First-principles data

tetragonal InSnZr4 [P4/mcc, #124]; r²SCAN; electrons per atom (filled shells, Zr 4d) 3.0; band centre from the Fermi level (filled shells, Zr 4d) -1.11 eV; electrons per atom (filled shells, In 5s) 1.1; band centre from the Fermi level (filled shells, In 5s) -5.94 eV; electrons per atom (filled shells, In 5p) 2.5; band centre from the Fermi level (filled shells, In 5p) -2.10 eV
tetragonal CoGa5Tm [P4/mmm, #123]; r²SCAN; electrons per atom (filled shells, Ga 4p) 2.0; band centre from the Fermi level (filled shells, Ga 4p) -3.83 eV
cubic Nd3Te4 [I-43d, #220]; r²SCAN+rVV10; electrons per atom (filled shells, Nd 5d) 2.1; electrons per atom (filled shells, Te 5s) 1.7; band centre from the Fermi level (filled shells, Te 5s) -12.40 eV; electrons per atom (filled shells, Te 5p) 4.5; band centre from the Fermi level (filled shells, Te 5p) -4.04 eV
monoclinic AsNSr3 [C2/m, #12]; r²SCAN+rVV10; electrons per atom (filled shells, As 4s) 1.8; band centre from the valence band top (filled shells, As 4s) -9.60 eV; electrons per atom (filled shells, As 4p) 4.9; band centre from the valence band top (filled shells, As 4p) -1.56 eV; electrons per atom (filled shells, N 2p) 4.8; band centre from the valence band top (filled shells, N 2p) -1.46 eV
tetragonal Au2Ge2Nd [I4/mmm, #139]; r²SCAN; electrons per atom (filled shells, Nd 5d) 2.2; band centre from the Fermi level (filled shells, Nd 5d) -2.74 eV; electrons per atom (filled shells, Au 5d) 9.6; band centre from the Fermi level (filled shells, Au 5d) -5.36 eV; electrons per atom (filled shells, Ge 4s) 1.4; band centre from the Fermi level (filled shells, Ge 4s) -9.37 eV
tetragonal BaGe2PdPt [I-4m2, #119]; r²SCAN; electrons per atom (filled shells, Ba 5p) 6.0; band centre from the Fermi level (filled shells, Ba 5p) -13.76 eV; electrons per atom (filled shells, Pd 4d) 9.3; band centre from the Fermi level (filled shells, Pd 4d) -3.56 eV; electrons per atom (filled shells, Pt 5d) 9.0; band centre from the Fermi level (filled shells, Pt 5d) -3.72 eV
tetragonal Au2Ho [I4/mmm, #139]; r²SCAN; electrons per atom (filled shells, Ho 5d) 2.3; band centre from the Fermi level (filled shells, Ho 5d) -3.15 eV; electrons per atom (filled shells, Au 5d) 9.6; band centre from the Fermi level (filled shells, Au 5d) -4.92 eV
tetragonal AgAuMg2 [P4/mmm, #123]; r²SCAN; electrons per atom (filled shells, Ag 4d) 9.9; band centre from the Fermi level (filled shells, Ag 4d) -5.45 eV; electrons per atom (filled shells, Au 5d) 9.8; band centre from the Fermi level (filled shells, Au 5d) -5.04 eV